First-principles data

4H polytype of SiC containing 10^18.4 Al dopant atoms/cm³ after 2050 °C growth in a 10^−1 bar hydrogen ambient with anion share 1 followed by annealing at 2050 °C by HSE06 defect energies in mass action (remark: hydrogen from H2 or its compound with the anion, whichever gives it the lower chemical potential) => base-10 logarithm of the hole concentration per cm³ 17.34, chemical-potential supersaturation -1.41 eV